1. AuIn2 (Fm-3m): DFT (PBEsol) lattice constant a 6.534 Å, density 10.16 g/cm³, mean distance to the nearest neighbour 2.829 Å [experiment: a = 6.515 Å (fluorite type), density 10.3 g/cm³]
2. Co2KZn9 (P6/mmm), at p = 3 GPa: DFT (r2SCAN) (remark: doubtful: the cell's symmetry or starting geometry may have kept it from a lower structure) lattice constant a 7.912 Å, lattice constant c 3.624 Å, density 6.299 g/cm³, mean distance to the nearest neighbour 2.467 Å, shortest distance from K to its first shell of neighbours 3.422 Å, longest distance from K to its first shell of neighbours 3.956 Å
3. O2Si (P1), (001) biaxial strain, ε = +1%: DFT (PBEsol) lattice constant a 4.999 Å, lattice constant b 7.203 Å, lattice constant c 7.074 Å, density 1.896 g/cm³, mean distance to the nearest neighbour 1.632 Å, shortest distance from Si to its first shell of neighbours 1.621 Å [experiment: unstrained O2Si (α-tridymite, triclinic (pseudo-orthorhombic), P1): density 2.281 g/cm³]
4. SrY2CoO5 (Immm), +2.4% biaxial strain in the (001) plane: DFT (PBEsol) lattice constant a 3.711 Å, lattice constant b 5.762 Å, lattice constant c 11.13 Å, density 5.644 g/cm³, mean distance to the nearest neighbour 2.183 Å, shortest distance from O to its first shell of neighbours 1.855 Å
5. HfNbNO3 (P21), -1% biaxial strain in the (001) plane: DFT (r2SCAN) lattice constant a 4.995 Å, lattice constant b 5.028 Å, lattice constant c 5.317 Å, density 8.388 g/cm³, mean distance to the nearest neighbour 2.001 Å, shortest distance from Nb to its first shell of neighbours 1.929 Å
6. MgNSbSi (P3m1): DFT (PBEsol) lattice constant a 3.753 Å, lattice constant c 6.412 Å, density 3.995 g/cm³, mean distance to the nearest neighbour 2.040 Å, shortest distance from N to its first shell of neighbours 1.709 Å, longest distance from N to its first shell of neighbours 1.709 Å
7. InGaAlAs3 (P3m1): DFT (PBEsol) lattice constant a 4.096 Å, lattice constant c 20.30 Å, density 4.912 g/cm³, mean distance to the nearest neighbour 2.497 Å
8. Ba3Cr2O14Si4 (C2): PBE+U lattice constant a 14.77 Å, lattice constant b 7.982 Å, lattice constant c 5.340 Å, β of the conventional cell 91.50 °